First-principles data

Within r2SCAN, the (10-10) surface plane of hexagonal Al3 C1 Ta5 (P63/mcm, hexagonal) (top layer Al, then Ta) is found to have an E_vac − EF of 4.56 eV.
The (001) surface plane of tetragonal N5 Sc4 Ti1 (I4/mmm, tetragonal) (top layer ScN, then ScN, ScN and TiN) was studied in r2SCAN, where its E_vac − EF equals 2.84 eV.
The (102) surface plane of tetragonal Ir2 Sc1 Y1 (P4/mmm, tetragonal) (top layer Ir, then YSc) was studied in r2SCAN, where its E_vac − EF equals 3.93 eV.
The (10-10) surface plane of hexagonal Au5 Ba1 (P6/mmm, hexagonal) (top layer BaAu, then Au) was studied in r2SCAN, where its E_vac − EF equals 3.10 eV.
The (10-10) surface plane of hexagonal Ba1 Pt1 Sb1 (P-6m2, hexagonal) (top layer half a layer of Pt, then Sb) was studied in r2SCAN+rVV10, where its E_vac − EF equals 4.85 eV.
Within r2SCAN, the (111) surface plane of orthorhombic C2 Co1 Y1 (Amm2, orthorhombic) (top layer C, then C and Y) is found to have an E_vac − EF of 3.75 eV.
The (001) surface of Nb4NiP (P4/mcc) (ending in half a plane of NiP over 4 Nb) was studied in r2SCAN, where its E_vac − EF equals 4.31 eV.
The (10-11) surface plane of rhombohedral CuTi2S4 (top layer 2 S, then Ti) was studied in r2SCAN, where its E_vac − EF equals 4.31 eV.
Within r2SCAN, the (100) surface plane of monoclinic Ni3 Pd1 Si4 (P21/m, monoclinic) (top layer Pd (out of Ni2Pd2), then Si) is found to have an E_vac − EF of 4.62 eV.
The (001) surface of L10 MnPd (P4/mmm) (ending in Mn over Pd) was studied in r2SCAN, where its E_vac − EF equals 4.28 eV.
Within r2SCAN, the (110) surface plane of orthorhombic Cr1 Cu1 Mn1 O4 (Imma, orthorhombic) (top layer MnCrO2, then 2 O) is found to have an E_vac − EF of 4.98 eV.
The (001) surface plane of tetragonal Mg2 Sc3 (P4/mmm, tetragonal) (top layer Mg, then Sc, Mg, Sc, Mg, Sc and Mg) was studied in r2SCAN, where its E_vac − EF equals 3.47 eV.